Calculations on NaCdI3 [R-3, #148] with HSE06 yield a theoretical band gap Eg of 3.29 eV.
With HSE06, we obtain for C4MnNS5 [C2/c, #15] a theoretical band gap Eg of 1.90 eV.
With PBEsol+DMFT, we obtain for Ag2TiSe3 [Cmc21, #36] (lattice fixed to that of Ag2SnSe3) a theoretical band gap Eg of 0.53 eV.
Calculations on In4AsSb3 [I-42m, #121] with AM05 yield a theoretical band gap Eg of 0.00 eV.
Calculations on KAuTeSe2 [C2/c] with PBEsol yield a theoretical band gap Eg of 0.51 eV.
Calculations on TaRhCoZn [I-4m2, #119] with HSE06 yield a theoretical band gap Eg of 0.00 eV.
Experiment gives CaO (rocksalt, Fm-3m) a band gap of 6.9 eV. Calculations on calcium oxide (CaO) [P63mc, #186] with HSE06 yield a theoretical band gap Eg of 4.77 eV.
With r2SCAN, we obtain for TiRh4Zn2Ge [P4/mmm, #123] (P4/mmm ordering, 100% unlike pairs) a theoretical band gap Eg of 0.00 eV.
With HSE12, we obtain for CaLaCo4As4 [P4/mmm, #123] a theoretical band gap Eg of 0.00 eV.
With AM05, we obtain for Rb3RhO4 [I4/mmm, #139] (lattice fixed to that of Cs3RhO4) a theoretical band gap Eg of 0.00 eV.
With PBEsol, we obtain for Au5In4Bi [P3m1] a theoretical band gap Eg of 0.00 eV.
Calculations on Ga5P2AsSb2 [I-4m2, #119] (-3% (001) biaxial strain) with HSE06 yield a theoretical band gap Eg of 1.09 eV.